{"compound": "Y2O2(O2)", "space_group": "C2/m", "method": "diffusion Monte Carlo on cohesion (with LDA's fixed nodes)", "E_coh (DMC) [eV atom⁻¹]": 6.59}